crystal, space group, case, method, mean outward shift of the defect site's first shell of neighbours [Å], largest shift of a host atom [Å]
rock-salt ScSb, Fm-3m, "neutral Sc-on-Sb antisite, 32-atom cell", PBE, 0.121, 0.985